Simulation summary

| Formula | Symmetry | Method | Remark | ΔH_mix relative to HfZr₂Ag (P4/mmm) and HfZr₂Au (P4/mmm) [meV per atom] |
|---|---|---|---|---|
| Hf4Zr8AgAu3 | I4/mmm | SCAN+rVV10 | doubtful: it includes the strain energy of another functional's geometry | -2.198 |